Computed values

HSE06 with spin-orbit coupling where it matters, averaged at 300 K, over all directions predicts that rhombohedral Be2SeS [R3m, rhombohedral] has an average hole effective mass (HSE06) of 0.48 m_0.